- gas-phase dissociation Ru(chd)(CO) → Ru(CO) + chd, chd: 1,3-cyclohexadiene: PBE0-D3(BJ)//ωB97X-D3(BJ) (remark: not checked against measurements) 0 K bond dissociation energy 2.60 eV
- interstitial C at the coincidence interface of B20 CoSi(001) with two sheets of graphene, one solute atom per 0.77 nm², matched at 4:15 surface cells, rotated by 15°, graphene strained by 0.8% and -3%: rev-vdW-DF2 (remark: the same calculation in r2SCAN missed its lab check; an idealized interface, with no sites tried inside the graphene; the interface was relaxed in a higher electronic state) Rice-Wang strengthening potency per solute atom for solute remaining on graphene after fracture (negative for an embrittler) 4.70 eV
- bare silicon (001) surface with a 2×1 reconstruction, band of the Si-Si stretch of SiH2 bonded to two Si (mixed with the motion of the slab's own bonds; the higher in wavenumber of 2 such; one mode per cell) at the reacting site after the step SiH2(g) → SiH2* (at the two atoms of one dimer (bare Si and bare Si)), 2.4 nm² per periodic cell: GGA-PBEsol (remark: not checked against measurements; the product may have lower forms) IIR per cell (E ⊥ surface) 0.1 km/mol
- the gas-phase dissociation Ru(CO)3(PF3) → Ru(CO)3 + PF3: B2GP-PLYP-D3(BJ)//ωB97X-D3(BJ) (remark: not checked against measurements) 0 K bond dissociation energy 1.82 eV
- hafnium zirconate (P1̄), interstitial silicon (Siᵢ), chemically ordered alloy: r²SCAN distance between Si and its nearest neighbor O in the +4 charge state 1.71 Å, distance between Si and its nearest neighbor O in the +2 charge state 1.68 Å, distance between Si and its nearest neighbor O in the 0 charge state 1.80 Å
- gas-phase ion-pair formation e⁻ + Ir(C5Me5) → Ir⁻ + C5Me5⁺ + e⁻: r2SCAN-D4//ωB97X-D3(BJ) (remark: not checked against measurements; a ground state's spin is unsure) minimum energy thermochemically required for the reaction at 0 K 8.23 eV
- hcp Ru (P63/mmc), Ti on Ru's site: GGA-PBEsol (remark: this method missed its lab check) lowest principal value of the force dipole tensor (positive when it dilates the crystal) 2.8 eV, P2, elastic dipole tensor eigenvalue with P1 ≤ P2 ≤ P3 (positive for expansion) 2.8 eV, maximum eigenvalue of the elastic dipole tensor Pij (positive = expansive) 5.1 eV
- adsorbate-free Mo(110) paired with AlN(0001) bearing one NH₂ or NH₃ on each surface Al atom in a 3:1 ratio, initial uptake of MoO2Cl2 after the inhibitor (dimethylamino)trimethylsilane (100 Pa; a full layer wherever it stays), gas-phase precursor at a pressure of 10 Pa: transition-state theory on r2SCAN+rVV10 (no better than guessing on published processes) (remark: this method missed its lab check on sticking probabilities; first steps on ideal surfaces, not a film's selectivity; the limits are for a further step that takes 1 s or no time; this approach missed its lab check on selectivity; uptake on AlN is rough; uptake on Mo(110) may be too high) lower limit of log10 of the uptake-rate ratio Mo(110)/AlN at 250 °C 2.1, lower limit of log10 of the uptake-rate ratio Mo(110)/AlN at 400 °C 2.9, lower limit of log10 of the uptake-rate ratio Mo(110)/AlN at 550 °C 3.4, maximum log10 ratio of uptake rates, Mo(110) over AlN, at 250 °C (upper bound) 5.4, maximum log10 ratio of uptake rates, Mo(110) over AlN, at 400 °C (upper bound) 5.5, maximum log10 ratio of uptake rates, Mo(110) over AlN, at 550 °C (upper bound) 5.5